First-principles data

- orthorhombic Cl5Hf2SiSr2 in No. 71, -0.5% biaxial strain in the (010) plane: MACE-MPA-0 (machine-learned potential) energy relative to the unstrained cell 0.313 meV/atom, mean in-plane stress, positive in tension -0.406 GPa
- TiPdZn2 in P4/mmm, +0.8% biaxial strain in the (100) plane: GGA-PBE density of states within about 0.2 eV of the Fermi level 0.804 states/eV per atom, mean Fermi velocity 3.503 10⁵ m/s